At the PBEsol ΔSCF on HSE06 geometries level, an O atom (bonded to 3 Zr at 2.03 to 2.27 Å; 1.7 Å from the defect's centre; 2.6 Å into the amorphous ZrO2 from the interface) at an O vacancy (charge 0; 4.1 Å into the amorphous ZrO2 from the interface) in a stack of amorphous ZrO2 film on amorphous Al2O3 (remark: atoms' shifts narrowly missed their lab check; one small model of the interface; includes a wider rearrangement of the stack) shows a ΔBE (O 1s, same atom, with defect minus without) of -0.04 eV, an initial-state O 1s binding energy shift relative to the same atom in the defect-free structure of 0.06 eV and a final-state contribution to the O 1s core-level shift relative to the same atom without the defect of -0.10 eV.
At the transition-state theory on rev-vdW-DF2//r2SCAN+rVV10 level, the reaction O-Si(NMe2)3* + H2O → O-Si(NMe2)2(OH)* + HNMe2 (co-reactant's ligand exchange; following O-H* + Si(NMe2)4 → O-Si(NMe2)3* + HNMe2; the grafted Si is bonded to one O of the surface) on α-cristobalite SiO2(101) with a single-silanol density of 4.9 nm⁻² (A_cell = 1.63 nm²) (remark: r2SCAN+rVV10 missed its lab check on barriers) shows a lg(k/s⁻¹) for passage over the barrier from the adsorbed state at 300 °C of 2.0 and a lg(k/s⁻¹) for passage over the barrier from the adsorbed state at 400 °C of 3.4.
At the DFT (PBEsol) level, the band of the antisymmetric Ag-N stretch of N bonded to two Ag and two C (mixed with the torsion of CH3 bonded to N; skeletal bend at N bonded to two Ag and two C; one mode per cell) at the reacting site after the step SiMe3(NMe2) → SiMe3* + NMe2* on pristine Ag(111) slab (1.2 nm² per periodic cell) (remark: such values missed their lab check in r2SCAN+rVV10; the product may have lower forms) shows an ω_harm of 335 cm⁻¹.
At the RPBE//rev-vdW-DF2 level, SiHCl3 adsorbed on Si-terminated CoSi2(111) with 4.0 Cp groups per nm² adsorbed beforehand (slab cell with a surface area of 1.49 nm²) (remark: the same calculation in rev-vdW-DF2 missed its lab check on clean surfaces; the layer has a lower arrangement that the search missed) shows an E_ads (negative if bound) of 0.27 eV.
At the HSE06 hybrid DFT level, Au_i in cubic BN (each chemical potential set to the energy per atom of the pure element) (remark: a lower state may be missing; the guest may have taken a host atom's site; not checked against measurements) shows an E_f(q = +2, EF = E_VBM) of 16.85 eV.
According to DFT-LDA, polar orthorhombic (Pca21) HfO2 with Si on 6.25% of the cation sites and Sn on 6.25% of the cation sites (stress-free, one quasi-random Hf28Si2Sn2O64 cell, uniform polarization reversal with oxygen crossing the cation planes, through Pbcm) (remark: not checked against measurements; the polar phase is strongly distorted) has an energy barrier for polarization reversal of 169.8 meV per formula unit, an energy of the switched state referenced to the as-built state, dopants staying on the same sites of -1.5 meV per formula unit and a ½ΔP on switching, c-axis component of 84.8 μC cm⁻².
According to HSE06 hybrid DFT, a nearest-neighbor La_Al–Cu_i pair in sapphire (Al2O3) (charge 0, spin 1/2, about C1 symmetry, nucleus: La with 9 O at 2.15 to 2.95 Å, part of the defect, 2.78 Å from the atom with the most spin) (remark: hardly checked against measurements for such a metal; this charge is never the stable one; the isotropic part lacks core polarization) has a smallest-magnitude principal value of the ¹³⁹La hyperfine tensor of 108 MHz, a principal ¹³⁹La hyperfine coupling of second-largest magnitude of 113 MHz and an eigenvalue of the ¹³⁹La hyperfine interaction tensor with the largest absolute value of 169 MHz.
At the DD-PBE0 level, an O vacancy in amorphous In-Ga-Zn oxide (In:Ga:Zn = 4:1:1) (remark: a learned potential made the glass; not checked against measurements; some of its traps are shallow in r2SCAN, and may ionise in a larger cell; leaves out sites that trap nothing; at some sites another trap is over 1 eV lower) shows a site-to-site variation (standard deviation) of the +2/0 level, after any energetically favourable hop at each charge of 0.27 eV.
According to r2SCAN meta-GGA, cubic In2O3 (space group Ia-3) in which Nb replaces 1.56% of the In atoms (4.8×10²⁰ cm⁻³) (dopants: neutral and periodic, site neighbors: 6 O, lattice: undoped r2SCAN, site symmetry: 2, SOC: off) (remark: the same calculation in HSE06 missed its lab check) has an electron conductivity effective mass of 0.397 m₀ and an unscreened plasma frequency of 1.82 eV.
According to LAK on r2SCAN geometries, an In atom (bonded to 5 O; 3.19 Å from the defect) at interstitial H (charge -1; as H on metal; nearest metals In at 1.9 Å, Zn at 2.0 Å, In at 2.2 Å, In at 3.2 Å and In at 3.2 Å) in amorphous ternary oxide containing indium and zinc in a mole ratio of 1 to 2 (remark: such values missed their lab check, which had only other elements; a learned potential made the glass; usually not the lowest form at this charge) has a C_Q(¹¹⁵In) of -277 MHz.
At the G0W0@ωB97X-D3(BJ)//ωB97X-D3(BJ) level, gaseous Bi(OMe)2 (name: dimethoxobismuth) (remark: not checked against measurements) shows a binding energy of occupied level 13 counted down from the HOMO, degenerate levels counted once of 18.3 eV, a binding energy of occupied level 14 counted down from the HOMO, degenerate levels counted once of 18.9 eV, a binding energy of occupied level 15 counted down from the HOMO, degenerate levels counted once of 21.7 eV, a binding energy of occupied level 16 counted down from the HOMO, degenerate levels counted once of 22.0 eV and a binding energy of occupied level 17 counted down from the HOMO, degenerate levels counted once of 29.8 eV.
At the HSE06 + transition-state theory with r2SCAN prefactors level, an O vacancy holding one H in amorphous In-Ga-Sn oxide (In:Ga:Sn = 4:1:1) (mean over sites) (remark: a learned potential made the glass; not checked against measurements; in r2SCAN it would probably ionise first at some sites) shows a log10 rate constant (s⁻¹) at 100 °C for transfer of H from metal to oxygen forming OH, lowest-barrier path, charge state +1 of 0.1, a log10 rate constant (s⁻¹) at 250 °C for transfer of H from metal to oxygen forming OH, lowest-barrier path, charge state +1 of 3.8 and a log10 rate constant (s⁻¹) at 400 °C for transfer of H from metal to oxygen forming OH, lowest-barrier path, charge state +1 of 5.9.